Computed values

Bi5Al2O12 (C2/m) by r²SCAN -> D_calc 8.57 g/cc, energy relative to the most stable decomposition products 76 meV per atom, energy of cohesion 4.44 eV per atom, N(E_F) 0.30 per eV per atom
F₆NOSb (#1) by r²SCAN+rVV10 -> D_calc 3.74 g/cc, energy relative to the most stable decomposition products -61 meV per atom, energy of cohesion 3.67 eV per atom
cobalt nickel gallium germanide (CoNi₂Ga₂Ge) (#63) by r²SCAN -> D_calc 7.83 g/cc, energy relative to the most stable decomposition products 16 meV per atom, energy of cohesion 4.23 eV per atom, N(E_F) 0.34 per eV per atom
magnesium tin antimonide (Mg₂SnSb₂) (#164) by r²SCAN+rVV10 -> D_calc 4.86 g/cc, energy of cohesion 2.82 eV per atom
tantalum aluminum boride (TaAlB₄) (#191) by r²SCAN+rVV10 -> D_calc 7.92 g/cc, energy relative to the most stable decomposition products 42 meV per atom, energy of cohesion 6.61 eV per atom, N(E_F) 0.11 per eV per atom
Ti2GaGe3 (C2) by r²SCAN -> D_calc 6.67 g/cc, energy relative to the most stable decomposition products 76 meV per atom, energy of cohesion 4.36 eV per atom, N(E_F) 0.50 per eV per atom
Fr₂O₉Si₄ (#12) by r²SCAN -> D_calc 4.33 g/cc, energy relative to the most stable decomposition products -5 meV per atom
ScSe₃Si (#148) by r²SCAN+rVV10 -> D_calc 4.24 g/cc, energy relative to the most stable decomposition products -1 meV per atom, energy of cohesion 4.64 eV per atom
Pt2Te (Cmcm) by r²SCAN+D4 -> D_calc 13.73 g/cc, energy relative to the most stable decomposition products 82 meV per atom, N(E_F) 0.65 per eV per atom
silver beryllium aluminum oxide (AgBe₂AlO₄) (#164) by r²SCAN -> D_calc 5.20 g/cc, energy relative to the most stable decomposition products 79 meV per atom, energy of cohesion 5.68 eV per atom
BHN (#63) by r²SCAN+rVV10 -> D_calc 1.61 g/cc, energy relative to the most stable decomposition products 97 meV per atom, energy of cohesion 5.32 eV per atom
BiKSeTe (#160) by r²SCAN+rVV10 -> D_calc 5.71 g/cc, energy relative to the most stable decomposition products 5 meV per atom, energy of cohesion 2.98 eV per atom
intermetallic Fe₃Zn (#221) by r²SCAN -> D_calc 8.00 g/cc, energy relative to the most stable decomposition products 26 meV per atom, energy of cohesion 3.85 eV per atom, N(E_F) 0.68 per eV per atom
cesium barium palladium silicide (CsBa₂Pd₂Si₁₅) (#74), ISPIN = 1 by r²SCAN -> D_calc 4.04 g/cc, energy of cohesion 4.35 eV per atom, N(E_F) 0.317 per eV per atom
TlCuThTe3 (Cmcm) by r²SCAN+rVV10 -> D_calc 7.69 g/cc, energy relative to the most stable decomposition products -10 meV per atom, energy of cohesion 4.26 eV per atom
HgIn2Se3Br2 (C2) by r²SCAN+rVV10 -> D_calc 5.62 g/cc, energy relative to the most stable decomposition products 60 meV per atom, energy of cohesion 2.78 eV per atom
titanium molybdenum boride (TiMoB₄) (#191) by r²SCAN -> D_calc 6.03 g/cc, energy relative to the most stable decomposition products 71 meV per atom, energy of cohesion 6.56 eV per atom, N(E_F) 0.36 per eV per atom
pyrochlore Ge₂O₇Y₂ (#227) by r²SCAN -> D_calc 5.93 g/cc, energy relative to the most stable decomposition products -48 meV per atom, energy of cohesion 6.12 eV per atom
barium bismuth fluoride (BaBiF) (#129) by r²SCAN+rVV10 -> D_calc 6.74 g/cc, energy relative to the most stable decomposition products 81 meV per atom, energy of cohesion 4.32 eV per atom, N(E_F) 0.24 per eV per atom
TlCoPO4 (P21) by r²SCAN+U -> D_calc 5.61 g/cc, energy relative to the most stable decomposition products -13 meV per atom
Ba2HfTe2Se2 (Pbam) by r²SCAN+rVV10 -> D_calc 6.05 g/cc, energy of cohesion 4.91 eV per atom
MnPdTe (Pnma) by r²SCAN -> D_calc 7.90 g/cc, energy of cohesion 3.61 eV per atom, N(E_F) 0.019 per eV per atom
Tl2Ta3NbO11 (C2/c) by r²SCAN -> D_calc 9.38 g/cc, energy relative to the most stable decomposition products 9 meV per atom, energy of cohesion 6.55 eV per atom
copper indium selenide (CuIn₃Se₅) (#1) by r²SCAN+rVV10 -> D_calc 5.55 g/cc, energy relative to the most stable decomposition products 4 meV per atom, energy of cohesion 3.45 eV per atom